reaction Zn(hfac)* → Zn* + hfac* on Rh(111), hfac: hexafluoroacetylacetonate by rev-vdW-DF2 -> Zn-O distance in the transition state (breaking bond) 2.72 Å, magnitude of the transition state's imaginary frequency (rigid slab) 40 cm-1, net Bader charge on the adsorbate in the transition state -0.72 e, zero-point correction to the forward barrier -0.02 eV